First-principles data

Crystal, Space group, System, Theory, Remark, Result
clean InAs(111)B-(2×2) surface, -, "reaction SiH4(g) → SiH3* + H* (dissociative adsorption) at two atoms of one trimer (bare As and bare As), cell cross-section 1.92 nm² parallel to the surface", r2SCAN+rVV10, -, zero-point correction to the activation barrier (from the adsorbed state) -0.07 eV; zero-point correction to the transition-state energy (relative to the separated reactants) -0.04 eV; zero-point correction to the adsorption energy before reaction 0.03 eV
diamond cubic Si, Fd-3m, "Bi on Si's site, charge 0, spin 1/2, about Td symmetry, nucleus: Si with 3 Si at 2.33 Å and 1 Bi at 2.63 Å, with the most spin, mean of 4 alike", r2SCAN on HSE06 geometries, the cell is far too small for this state; the isotropic part lacks core polarization, isotropic ²⁹Si hyperfine coupling a -8.07 MHz; axial ²⁹Si hyperfine coupling b (A∥ = a + 2b) -5.78 MHz
"Ti-doped InGaZnO₄ (R3m, 4% of In sites, 4.9×10²⁰ cm⁻³)", -, "crystalline, Ga and Zn in distinct layers, ordered neutral dopants, lattice constants fixed at pristine r2SCAN values, SOC neglected", LAK on r2SCAN geometries, "not checked against measurements; the mass is rough, as the band is strongly mixed", "band velocity relative to the undoped band's (corrected for the array's band folding, at the Fermi surface) 0.71"
tetragonal (P42/nmc) HfO2 with uncompensated vacancies on 3.12% of the O sites, -, "clamped to the polar phase's (111) plane at 0% biaxial strain, in its own lowest orientation, Hf32O62 cell", LDA, the same calculation in r2SCAN+rVV10 missed its lab check, energy relative to the polar Pca21 film 62.8 meV per formula unit
"amorphous Si2N2O with 1.7 NH2, 3.4 OH and 3.4 NH per nm²", -, "etch step (*O)2Si(OH)2 + H2O(g) + H2O(g) → (*O)Si(OH)3 + *OH + H2O(g) (H2O breaking the Si-O back bond, with a second H2O as the proton's relay; once the site has reacted with 1 H2O), at the Si that starts bonded to O at 1.61, O at 1.62, O at 1.64 and O at 1.65 Å, whose 1.65 Å bond breaks, 1.18 nm² cell", HSE06-D3(BJ)//r2SCAN+rVV10, "not checked against measurements; one patch of a glass that a learned potential made; one site of one small amorphous model; the reference surface relaxed to a lower form; the surface is metastable, as it has a lower form", "co-adsorption energy of both molecules before reaction (negative if bound) -1.34 eV; reaction energy (from the separated reactants to the separated products, at the best site found) -0.92 eV"
reaction Co(acac)2(g) + 2 SiH3CH3(g) → CoSi2(s) + 2 CH3CCH(g) + C2H4(g) + 2 HCHO(g) + 2 CO(g) + 5 H2(g), -, acac: acetylacetonate, optB88-vdW//rev-vdW-DF2, "this method missed its lab check, putting depositions too far uphill", electronic reaction energy 8.73 eV; reaction free energy with each gas at 1 bar (200 °C) 1.62 eV; reaction free energy with each gas at 1 bar (300 °C) 0.35 eV; reaction free energy with each gas at 1 bar (400 °C) -0.92 eV
Ga vacancy (V_Ga) near the heterojunction of pseudomorphic Al₀.₅Ga₀.₅N with GaN(0001), -, "1.0 Å into the Al₀.₅Ga₀.₅N from interface 2, the N-face (0001̄) of GaN against Al₀.₅Ga₀.₅N, site bonded to 4 N", r²SCAN, one site in one model; a broken-symmetry spin state; the same calculation in HSE06 missed its lab check, effective correlation energy U (charge 0) 0.88 eV
tetragonal (P42/nmc) HfO2 with La on 3.12% of the cation sites and V on 3.12% of the cation sites, -, "stress-free, one quasi-random Hf30LaVO64 cell", LDA, "not checked against measurements; the tetragonal cell is distorted, and is tetragonal only on average", shortest edge of the pseudocubic cell 5.027 Å; middle edge of the pseudocubic cell 5.033 Å; longest edge of the pseudocubic cell 5.149 Å
monoclinic HfO2, P21/c, "Hg on Hf's site, charge -3, spin 1/2, about C1 symmetry, nucleus: O with 2 Hf at 1.93 to 2.01 Å and 1 Hg at 2.28 Å, 2.28 Å from the atom with the most spin", r2SCAN on HSE06 geometries, this charge is never the stable one, quadrupole coupling eQVzz/h of ¹⁷O -0.53 MHz; net spin on the atom (in its Voronoi cell) 0.058 electrons
hexagonal molybdenum ditelluride, -, interstitial K, HSE06, a lower state may be missing; a less sure level; this method missed its lab check, transition level above valence band (+1/0) 1.08 eV; transition level below conduction band (+1/0) 0.13 eV
"SiMe3(NMe2) adsorbed on fluorinated α-Al2O3(1-102), with 8.2 terminal F and 8.2 bridging F per nm²", -, "not dissociated, surface concentration 0.82E14 cm-2", RPBE-D3//r2SCAN+rVV10, "not checked against measurements; the surface is metastable, as it has a lower form; a bond of the surface opens", adsorption energy (negative if bound) -2.05 eV
hexagonal niobium nitride, No. 187, "O interstitial migration, slowest axis, ∥ (001) plane", r2SCAN + harmonic transition-state theory, "not checked against measurements; a lower path may have been missed; most of the impurity would be trapped at vacancies, so a measured diffusivity would be lower", log10 of the diffusivity in m²/s (100 °C) -61.4; log10 of the diffusivity in m²/s (400 °C) -36.6; log10 of the diffusivity in m²/s (800 °C) -25.0; activation energy of diffusion (Arrhenius slope at 400 °C) 4.14 eV; log10 of the diffusion prefactor D0 in m²/s (400 °C) -5.6